vdW-DF3-opt2 run on Au2Ga2Sb (P63/mmc), neutral Sb vacancy, 30-atom cell finished: density of states N(E) averaged over approximately EF ± 0.4 eV = 0.359 states/eV per atom
DFT-r2SCAN run on C5Ti3WZr (R3m), Nb_Zr center, substitution level 1/4 finished: density of states N(E) averaged over approximately EF ± 0.4 eV = 0.260 states/eV per atom